- Pu2Rh3Al [R-3m]: DFT (r2SCAN) heat of formation -0.84 eV atom⁻¹
- Ba4Ag [Pm-3m]: DFT (r2SCAN) heat of formation -0.07 eV atom⁻¹
- Rh4Pt4Sb [I4/mmm]: DFT (r2SCAN) heat of formation -0.11 eV atom⁻¹
- Fe14ZnGa [Cmmm]: DFT (r2SCAN) heat of formation -0.02 eV atom⁻¹
- NaGaGeO4 [I-4]: DFT (r2SCAN) heat of formation -1.97 eV atom⁻¹
- IrCu4Zn5 [P4/mmm]: DFT (r2SCAN) heat of formation -0.14 eV atom⁻¹
- La2Rh2Ge [C2/c]: DFT (r2SCAN) heat of formation -0.89 eV atom⁻¹
- Sc2ZrNbO [P4/mmm]: DFT (r2SCAN) heat of formation -1.20 eV atom⁻¹
- K2TaWO6 [Fm-3m]: r2SCAN+U heat of formation -2.61 eV atom⁻¹
- Ba3Cr2PuO9 [P-3m1]: r2SCAN+U heat of formation -2.84 eV atom⁻¹
- CsLu2CuS4 [Cmcm]: DFT (r2SCAN) heat of formation -1.83 eV atom⁻¹
- TaIr2 [Cmmm]: DFT (r2SCAN) heat of formation -0.72 eV atom⁻¹
- K3PmY2Se6 [C2/m]: r2SCAN+rVV10 heat of formation -2.05 eV atom⁻¹
- YbPu(BO3)2 [R-3]: DFT (r2SCAN) heat of formation -3.14 eV atom⁻¹
- YNiCuSn2 [I-4m2]: DFT (r2SCAN) heat of formation -0.39 eV atom⁻¹
- CdNpBr6 [C2/m]: r2SCAN+rVV10 heat of formation -1.37 eV atom⁻¹
- Ti2Pd3In [P-3m1]: DFT (r2SCAN) heat of formation -0.57 eV atom⁻¹
- GeS [P212121]: DFT (r2SCAN) heat of formation -0.21 eV atom⁻¹; vs lab value: GeS (Pnma): formation enthalpy = -69 kJ/mol (298 K)
- TiPt9Zn2 [P4/mmm]: DFT (r2SCAN) heat of formation -0.59 eV atom⁻¹
- HfRhP [P21/m]: DFT (r2SCAN) heat of formation -1.30 eV atom⁻¹
- SrAg2ZnF8 [P-1]: DFT (r2SCAN) heat of formation -2.32 eV atom⁻¹
- MgMn6Sn6 [P6/mmm]: DFT (r2SCAN) heat of formation -0.05 eV atom⁻¹
- Eu2Pb [Pnma]: DFT (r2SCAN) heat of formation -0.69 eV atom⁻¹
- Sr6Mg3Zn [P21/m]: DFT (r2SCAN) heat of formation -0.03 eV atom⁻¹